| Compound | Space group | Case | Functional | Remark | Result | experiment |
|---|---|---|---|---|---|---|
| KGeH3 | Pnma, No. 62 | - | HSE06 | - | calculated band gap 3.74 eV | - |
| Ca2Ni4Ga3Sn | P-4m2, No. 115 | - | r2SCAN | - | mean Bader basin volume (Ca) 13.5 Å³; mean Bader basin volume (Ni) 17.3 Å³; mean Bader basin volume (Ga) 17.9 Å³; mean Bader basin volume (Sn) 22.3 Å³ | - |
| BaMgAg3 | P6_3/mmc, No. 194 | - | r2SCAN | - | colour CIELAB (L*) 86; colour CIELAB (a*) 0.00; colour CIELAB (b*) -1; colour CIELAB (C*) 1 | - |
| CsTl5Bi2 | Immm, No. 71 | - | r²SCAN+rVV10 | - | calculated band gap 0.00 eV | - |
| Rb3BiNp2Se6 | C2/m, No. 12 | - | HSE06 | - | calculated band gap 2.14 eV | - |
| ordered W0.75Mo0.25Te0.5Se0.5S | P3m1, No. 156 | - | r²SCAN+rVV10 | - | volume 20.4 Å³ per atom | - |
| Rh2ZnB | R3m, No. 160 | - | r2SCAN | - | mean Bader basin volume (Rh) 15.3 Å³; mean Bader basin volume (Zn) 12.7 Å³; mean Bader basin volume (B) 6.1 Å³ | - |
| Pa2Sn2Se7 | Imm2 | - | r²SCAN+rVV10 | - | calculated least direct gap 0.61 eV; calculated band gap with spin-orbit coupling 0.31 eV | - |
| ordered BeBr0.5Cl1.5 | Cm, No. 8 | - | r²SCAN+rVV10 | - | distance to the next valence band 0.38 eV | - |
| full-Heusler Co2FeGe | - | - | r2SCAN | - | bulk modulus 212 GPa | - |
| K4Ce3InSe8 | R-3m | - | r²SCAN+rVV10 | - | magnetisation 0.069 T; spin polarisation at Fermi level 85 % | - |
| Fe3AlC | R-3m, No. 166 | - | r2SCAN | - | nearest neighbours (Fe–C) 1.91 Å; nearest neighbours (Fe–Al) 2.65 Å | - |
| DyRuB2 | Pnma, No. 62 | - | r2SCAN | - | colour CIELAB (L*) 76; colour CIELAB (a*) -1; colour CIELAB (b*) 9; colour CIELAB (C*) 9 | - |
| Sc5InGe2 | I4/mcm | - | r2SCAN | - | mean Bader charge (Sc) 1.36 e; mean Bader charge (In) -2.46 e; mean Bader charge (Ge) -2.08 e | - |
| Tb(SO4)(OH) | P2_1/c, No. 14 | - | r²SCAN shifted to the HSE06 gap | 4f levels left out | onset of direct absorption at 1 per μm 7.75 eV; calculated onset above band gap 0.18 eV; onset of direct absorption at 10 per μm 7.99 eV; direct absorption at 589 nm 0.00 per μm; efficiency of an ideal solar cell 0.5 μm thick by direct absorption 0.0 % | - |
| K2SrNi(NO2)6 | Fm-3 | - | r²SCAN+U | - | electron density of states mass 7.8 m_e; effective density of conduction states at 300 K 5.4e+20 per cm³; distance to the next conduction band of its spin 0.00 eV; distance to the conduction bottom of the other spin 0.09 eV; hole mass 12 m_e; hole density of states mass 10 m_e | - |
| YIr2Ge2 | P4/nmm, No. 129 | - | r2SCAN | - | energy of formation -0.84 eV per atom | - |
| MnIn4SnSe8 | R3m, No. 160 | 119Sn Mössbauer effect | r²SCAN+rVV10 | - | isomer shift against CaSnO3 or SnO2 (Sn) 3.38 mm/s; quadrupole splitting (Sn) 0.11 mm/s; field gradient Vzz (Sn) -1.29 ×10²¹ V/m²; field gradient's asymmetry (Sn) 0.00 | - |
| Ca2PdZn7 | P-4m2 | - | r2SCAN | - | permittivity at 633 nm (ε1) -19; permittivity at 633 nm (ε2) 8.9 | - |
| Ba2In2Si3O10S | Pca2_1, No. 29 | - | HSE06 | - | calculated band gap 4.45 eV | Ba2In2Si3O10S (orthorhombic): band gap 4.64 eV |
| PbNpBr6 | C2/m, No. 12 | - | r²SCAN+rVV10 | - | electron mass within layers 1.2 m_e; electron density of states mass 3.2 m_e; effective density of conduction states at 300 K 1.5e+20 per cm³; distance to the next conduction band of its spin 0.12 eV; distance to the conduction bottom of the other spin 0.79 eV; hole mass 1.6 m_e | - |
| Pb4Cu(SO4)2(OH)6 | P-1 | - | r²SCAN+U | - | energy above hull 0.0 meV/atom; density 5.96 g/cm³; formation energy with spin-orbit coupling -1.344 eV/atom | density 6.044 g/cm³ (chenite, X-ray density) |
| BaIn2 | P6_3/mmc, No. 194 | - | r2SCAN | - | elastic constant (C11) 70.3 GPa; elastic constant (C12) 27.5 GPa; elastic constant (C13) 19.0 GPa; elastic constant (C33) 43.3 GPa; elastic constant (C44) 35.6 GPa | - |
| RbScO2 | P6_3/mmc, No. 194 | - | r²SCAN shifted to the HSE06 gap | - | refractive index at 589 nm (across c) 1.95; refractive index at 589 nm (along c) 1.87 | - |
| Hg3Te2S | Cmc2_1, No. 36 | - | GW (G0W0@HSE06) | - | calculated least direct gap 0.13 eV; quasiparticle weight at valence top 0.74; quasiparticle weight at conduction bottom 0.76 | - |
| NpB12H12 | P1, No. 1 | - | r2SCAN | - | mean electron mass 32.00 electron masses | - |
| La2NiRhO6 | P2_1/c, No. 14 | - | r²SCAN+U | - | calculated band gap 0.29 eV | - |
| CsRbPdH2 | R3m, No. 160 | - | r²SCAN+rVV10 | - | field gradient Vzz (Cs) 4.88 ×10²¹ V/m²; field gradient's asymmetry (Cs) 0.00; quadrupole coupling size (Cs) 0.405 MHz; highest NQR line (Cs) 0.087 MHz; field gradient Vzz (Rb) 1.68 ×10²¹ V/m²; field gradient's asymmetry (Rb) 0.00 | - |
| TlHgICl2 | P2_1/m, No. 11 | - | r²SCAN+rVV10 | - | mean Bader basin volume (Tl) 31.0 Å³; mean Bader basin volume (Hg) 21.8 Å³; mean Bader basin volume (I) 45.1 Å³; mean Bader basin volume (Cl) 27.7 Å³ | - |
| Ca4Ni2CuC5 | C2/m | - | r2SCAN | - | shear modulus 34.4 GPa; Young's modulus 90.5 GPa; Poisson ratio 0.32; density 3.52 g/cm³; hydrostatic bulk modulus 80.6 GPa; universal anisotropy index 2.7 | - |
| YNi4Ag | F-43m, No. 216 | - | r²SCAN + SOC | - | orbital moments (spins along a, Ni) 0.037 μB | - |
| VSbO4 | P2_1/c, No. 14 | - | HSE06 | - | calculated least direct gap 2.78 eV; calculated band gap with spin-orbit coupling 2.56 eV | - |